## amorphous Si3N4 with 4.3 NH2 and 4.3 NH per nm², MoO2Cl2 adsorbed on a full inhibitor layer of HCOOH (bound by HCOOH + NH2* → CHO2* + NH3; 4.3 per nm²), 1.16 nm² cell
transition-state theory on optB88-vdW//r2SCAN+rVV10 results
remark: not checked against measurements; one patch of a glass that a learned potential made; the slab has a lower form; with estimated vibrations
Arrhenius activation energy of molecular desorption (400 °C): 0.81 eV
log10 of the rate constant of molecular desorption in s⁻¹ (250 °C): 9.5
log10 of the rate constant of molecular desorption in s⁻¹ (400 °C): 11.3
log10 of the rate constant of molecular desorption in s⁻¹ (550 °C): 12.3

## amorphous SiO2 surface with a Si-CH3 density of 4.1 nm⁻², (cyclopentadienyl)tris(dimethylamido)hafnium adsorbed, 1.45 nm² surface unit cell
transition-state theory on optB88-vdW//r2SCAN+rVV10 results
remark: not checked against measurements; one patch of a glass that a learned potential made; the slab may have a lower form
Arrhenius activation energy of molecular desorption (250 °C): 0.94 eV
log10 of the rate constant of molecular desorption in s⁻¹ (150 °C): 7.5
log10 of the rate constant of molecular desorption in s⁻¹ (250 °C): 9.6
log10 of the rate constant of molecular desorption in s⁻¹ (350 °C): 11.1
log10 of the rate constant of molecular desorption in s⁻¹ (450 °C): 12.1

## clean (110) surface of tungsten, dimethylbis(methylcyclopentadienyl)hafnium adsorbed on a full inhibitor layer of aniline (bound by aniline → C6H6N* + ½ H2; 2.0 per nm²), less one molecule per cell,, 1.48 nm² surface unit cell
transition-state theory on optB88-vdW//r2SCAN+rVV10 results
remark: not checked against measurements; with estimated vibrations
Arrhenius activation energy of molecular desorption (250 °C): 1.01 eV
log10 of the rate constant of molecular desorption in s⁻¹ (150 °C): 8.1
log10 of the rate constant of molecular desorption in s⁻¹ (250 °C): 10.4
log10 of the rate constant of molecular desorption in s⁻¹ (350 °C): 12.0

## clean (0001) surface of ruthenium, tricarbonyl(trimethylenemethane)ruthenium adsorbed on a full inhibitor layer of trichloro(propyl)silane (bound by Si(nPr)Cl3 → SiC3H7Cl* + 2 Cl*; 1.3 per nm²), 1.57 nm² surface unit cell
transition-state theory on optB88-vdW//r2SCAN+rVV10 results
remark: not checked against measurements; the inhibitors move aside, over an unknown barrier; with estimated vibrations
Arrhenius activation energy of molecular desorption (250 °C): 1.19 eV
log10 of the rate constant of molecular desorption in s⁻¹ (150 °C): 4.0
log10 of the rate constant of molecular desorption in s⁻¹ (250 °C): 6.8
log10 of the rate constant of molecular desorption in s⁻¹ (350 °C): 8.6

## amorphous Al2O3 surface with OH groups at a density of 7.2 nm⁻², following the adsorption step Ru(PhEt)(Et-chd) + O-H* → O-Ru(PhEt)(Et-chd·H)*, H2 adsorbed, 1.11 nm² surface unit cell
transition-state theory on optB88-vdW//r2SCAN+rVV10 results
remark: not checked against measurements; one patch of a glass that a learned potential made; the slab has a lower form
Arrhenius activation energy of molecular desorption (250 °C): 0.06 eV
log10 of the rate constant of molecular desorption in s⁻¹ (150 °C): 12.1
log10 of the rate constant of molecular desorption in s⁻¹ (250 °C): 12.2
log10 of the rate constant of molecular desorption in s⁻¹ (350 °C): 12.3
log10 of the rate constant of molecular desorption in s⁻¹ (450 °C): 12.3